Compound  System  Functional  Remark  Result
gaseous TaCl4(dmp)  name: tetrachloro(3-dimethylaminopropyl)tantalum  ωB97X-D3(BJ)  -  Hirshfeld charge on the Ta atom 0.58 e; least positive Hirshfeld charge on one Cl atom -0.19 e; most positive Hirshfeld charge on one Cl atom -0.13 e; Hirshfeld charge on the 3-dimethylaminopropyl ligand 0.07 e
gaseous Ta(OH)4⁺  singlet, cation of: tetrahydroxotantalum  ωB97X-D3(BJ)  -  Hirshfeld charge on the Ta atom 1.12 e; Hirshfeld charge on each hydroxo ligand -0.03 e
gaseous Ta(OMe)2  name: dimethoxotantalum  ωB97X-D3(BJ)  a ground state's spin is unsure  Hirshfeld charge on the Ta atom 0.31 e; Hirshfeld charge on each methoxo ligand -0.16 e; Hirshfeld spin population on the Ta atom 1.00; Hirshfeld spin population on each methoxo ligand 0
gaseous TaCl4(dmp)⁺  doublet, cation of: tetrachloro(3-dimethylaminopropyl)tantalum  ωB97X-D3(BJ)  the ion is at best metastable  Hirshfeld charge on the Ta atom 0.62 e; least positive Hirshfeld charge on one Cl atom -0.07 e; most positive Hirshfeld charge on one Cl atom 0.00 e; Hirshfeld charge on the 3-dimethylaminopropyl ligand 0.56 e; Hirshfeld spin population on the Ta atom 0.14; lowest Hirshfeld spin population on one Cl atom 0.01